First-principles data

reaction cyclo[C(CH(CH3)2)CH(O)CHC(CH3)CHCH]* → cymene* + O* on Ru(0001), cymene: p-cymene / harmonic transition-state theory on rev-vdW-DF2 (remark: this method missed its lab check on barriers) / log10 of the forward rate constant in s⁻¹ (200 °C) 6.9 / log10 of the forward rate constant in s⁻¹ (300 °C) 8.1 / log10 of the forward rate constant in s⁻¹ (400 °C) 8.9 / log10 of the backward rate constant in s⁻¹ (300 °C, per site at unit coverages) -5.3
reaction MoH2Cp2* → MoH2(Cp)* + (Cp)* on Mo(110) precovered with 4.6 H per nm², surface cell area 1.75 nm² / harmonic transition-state theory on r2SCAN+rVV10//rev-vdW-DF2 (remark: the same calculation in rev-vdW-DF2 missed its lab check on clean surfaces' barriers; may be too fast, as any rise to the separated fragments isn't counted) / log10 of the forward rate constant in s⁻¹ (200 °C) 9.4 / log10 of the forward rate constant in s⁻¹ (300 °C) 10.1 / log10 of the forward rate constant in s⁻¹ (400 °C) 10.5 / log10 of the reaction probability per collision from the gas (300 °C, if the layer doesn't block it) 0.0